## FeNiPt2 (101) surface (P4/mmm)
r²SCAN results
workfunction: 4.79 eV